DFT results

| Crystal | Case | Method | Remark | Energy of reactive adsorption from the gas phase, negative for exothermic adsorption [eV] |
|---|---|---|---|---|
| NO on Si(100)-(2×1) with each dimer atom capped by a single Cl | coverage 0.85 per nm², reacted: its N on 2 Si, its O on 1 Si, inserted into a surface bond, and in the surface 2 Si-Si bonds opened | RPBE-D3//r²SCAN+rVV10 | not checked against measurements; other products may be lower | -0.72 |